Within HSE06 on r2SCAN geometries, an O atom (bonded to 2 In and 2 Zn; 3.34 Å from the defect) at an O vacancy holding two H (charge 0; as two H on metals; the missing O was bonded to 2 Ga and 1 Zn; nearest metals Zn at 1.8 Å, Ga at 2.0 Å, Ga at 2.2 Å, In at 3.6 Å and Zn at 3.7 Å) in InGaZnO4 (amorphous, quench rate = 270 K/ps) (remark: such values missed their lab check; a learned potential made the glass; includes a lasting rearrangement of the glass) is found to have a ¹⁷O QCC (C_Q) of -3.33 MHz.